Task: estimate the r2SCAN+SOC result for a neutral vacancy on the molybdenum sublattice in Ga$_6$HfMo (space group P4/mmm, no. 123) (32-atom cell, from the pure elements).
Answer: formation energy 0.25 eV

Q: What does PET-OMat-S (machine-learned potential) give for a neutral vacancy on the titanium sublattice in Co$_7$Ti (space group Fm$\bar{3}$m, no. 225) (32-atom cell, Ti-rich)?
A: The formation energy is 2.44 eV.

Q: What does r2SCAN meta-GGA give for a neutral Cr vacancy (site 1 of 2) in Cr2WMoC4 (space group Pmm2) (32-atom cell, from the pure elements)?
A: The formation energy is 5.48 eV.

Task: estimate the PET-OMAD-S+D3(BJ) (machine-learned potential) result for a neutral Se interstitial in InGa5Se5S (space group Cm) (36-atom cell, from the pure elements).
Answer: formation energy 2.10 eV

Task: estimate the PET-OMAD-S (machine-learned potential) result for a neutral vacancy on the magnesium sublattice (next to 6 Ga and 6 Mg) in GaMg$_2$ (space group R32, no. 155) (24-atom cell, Ga-rich).
Answer: formation energy -0.03 eV

Q: What does HSE06 hybrid DFT give for neutral interstitial calcium in CaPtRuSi$_2$ (space group I$\bar{4}$m2, no. 119) (25-atom cell, from the pure elements) (remark: doubtful: it includes the strain energy of another functional's geometry)?
A: The formation energy is 5.32 eV.

Task: estimate the PET-OMat-S (machine-learned potential) result for neutral antisite nickel on the scandium sublattice (next to 12 Ni and 4 Sc) in InNi$_8$Sc$_3$ (space group R3m, no. 160) (36-atom cell, from the pure elements).
Answer: formation energy 1.25 eV

Q: What does r2SCAN+SOC give for neutral antisite nitrogen on the gallium sublattice in GaNRuSr$_2$ (space group P4/mmm, no. 123) (30-atom cell, from the pure elements) (remark: doubtful)?
A: The formation energy is 1.79 eV.

Task: estimate the rSCAN result for a neutral vacancy on the tungsten sublattice in Al$_2$Mo$_3$W$_3$ (space group R32, no. 155) (32-atom cell, from the pure elements) (remark: doubtful: it includes the strain energy of another functional's geometry).
Answer: formation energy 3.51 eV

Q: What does r2SCAN meta-GGA give for a neutral Pt vacancy in Y2PtSi3 (space group Fmmm) (24-atom cell, from the pure elements)?
A: The formation energy is 3.27 eV.

Q: What does r2SCAN+rVV10 give for a neutral vacancy on the molybdenum sublattice in MoNb$_3$ (space group P4/mmm, no. 123) (32-atom cell, Mo-rich)?
A: The formation energy is 3.27 eV.

Task: estimate the r2SCAN+rVV10 result for a neutral vacancy on the gallium sublattice (site 1 of 5) in AlGa$_7$P$_8$ (space group Pm, no. 6) (32-atom cell, from the pure elements) (remark: doubtful: it includes the strain energy of another functional's geometry).
Answer: formation energy 4.84 eV

Q: What does DFT-LDA give for a neutral S vacancy (site 2 of 3) in ZrSnS3Te (space group P3m1) (24-atom cell, from the pure elements) (remark: doubtful: it includes the strain energy of another functional's geometry)?
A: The formation energy is 1.87 eV.

Q: What does r2SCAN meta-GGA give for a neutral vacancy on the gallium sublattice in Ga$_2$Hf$_5$N$_3$ (space group R$\bar{3}$m, no. 166) (40-atom cell, from the pure elements)?
A: The formation energy is 2.96 eV.

Q: What does PET-OMAD-S (machine-learned potential) give for a neutral hydrogen interstitial defect in Au$_4$BaIn$_6$ (space group P$\bar{6}$m2, no. 187) (33-atom cell, from the pure elements)?
A: The formation energy is 0.48 eV.

Q: What does HSE06 hybrid DFT give for neutral interstitial oxygen in FrO$_2$Y (space group P6$_3$/mmc, no. 194) (32-atom cell, from the pure elements) (remark: doubtful: it includes the strain energy of another functional's geometry)?
A: The formation energy is 2.70 eV.

Q: What does HSE06 hybrid DFT give for a neutral vacancy on the tantalum sublattice (site 3 of 3) in HfMo$_6$Ta$_5$ (space group Immm, no. 71) (24-atom cell, from the pure elements) (remark: doubtful: it includes the strain energy of another functional's geometry)?
A: The formation energy is 5.30 eV.

Task: estimate the DFT (PBEsol) result for a neutral vacancy on the chlorine sublattice in AgBiCl$_6$Fr$_2$ (space group Fm$\bar{3}$m, no. 225) (30-atom cell, from the pure elements).
Answer: formation energy 2.90 eV

Task: estimate the MACE-MPA-0 (machine-learned potential) result for a neutral vacancy on the palladium sublattice in PdTe$_2$ (space group Pnma, no. 62) (24-atom cell, Te-rich).
Answer: formation energy 0.33 eV

Q: What does TM give for a neutral Al vacancy in LaZnAl (space group C2/m) (24-atom cell, from the pure elements) (remark: doubtful: it includes the strain energy of another functional's geometry)?
A: The formation energy is 1.99 eV.

Q: What does MACE-MPA-0 (machine-learned potential) give for a neutral vacancy on the boron sublattice (site 2 of 4) in B$_4$GaP$_4$Sb (space group Imm2, no. 44) (50-atom cell, from the pure elements)?
A: The formation energy is 0.41 eV.

Task: estimate the r2SCAN meta-GGA result for a neutral vacancy on the oxygen sublattice (4-fold site) in LiO$_2$ (space group P2$_1$/c, no. 14) (24-atom cell, O-rich) (remark: doubtful: it includes the strain energy of another functional's geometry).
Answer: formation energy 1.05 eV

Task: estimate the optB86b-vdW result for a neutral vacancy on the niobium sublattice in Nb$_2$PtSi$_2$ (space group P4/mbm, no. 127) (30-atom cell, from the pure elements) (remark: doubtful: it includes the strain energy of another functional's geometry).
Answer: formation energy 1.42 eV

Task: estimate the r2SCAN meta-GGA result for a neutral vacancy on the sulfur sublattice in AgPd$_2$S$_3$ (space group P$\bar{3}$m1, no. 164) (36-atom cell, from the pure elements).
Answer: formation energy 1.56 eV

Q: What does HSE06 hybrid DFT give for neutral antisite selenium on the tellurium sublattice in Cd$_8$S$_5$SeTe$_2$ (space group Pmm2, no. 25) (32-atom cell, from the pure elements) (remark: doubtful: it includes the strain energy of another functional's geometry)?
A: The formation energy is -0.46 eV.

Q: What does vdW-DF-cx give for a neutral hydrogen interstitial defect in Cd$_2$MgO$_6$Zn$_3$ (space group Pm, no. 6) (24-atom cell, from the pure elements) (remark: doubtful: it includes the strain energy of another functional's geometry)?
A: The formation energy is 0.53 eV.

Q: What does PET-MAD-S 1.6 (machine-learned potential) give for a neutral N interstitial in Hf2Te3 (space group R-3) (30-atom cell, Te-rich)?
A: The formation energy is -1.08 eV.

Task: estimate the SevenNet-l3i5 (machine-learned potential) result for a neutral vacancy on the nitrogen sublattice (site 1 of 8) in Ga$_3$In$_3$N$_8$Sc$_2$ (space group Cm, no. 8) (32-atom cell, from the pure elements).
Answer: formation energy 2.30 eV

Q: What does r2SCAN meta-GGA give for a neutral vacancy on the arsenic sublattice (site 3 of 4) in AlAsInSb (space group Cm, no. 8) (32-atom cell, from the pure elements)?
A: The formation energy is 3.32 eV.

Q: What does r2SCAN meta-GGA give for a neutral Al vacancy in Ta2CoAl3 (space group P63/mmc) (36-atom cell, from the pure elements)?
A: The formation energy is 3.25 eV.

Task: estimate the r2SCAN meta-GGA result for a neutral vacancy on the actinium sublattice in AcCs$_2$LaS$_4$ (space group P2/m, no. 10) (32-atom cell, from the pure elements).
Answer: formation energy 10.85 eV

Q: What does r2SCAN meta-GGA give for a neutral vacancy on the yttrium sublattice in a sheet of SiTe$_3$Y (40-atom cell, from the pure elements)?
A: The formation energy is 7.03 eV.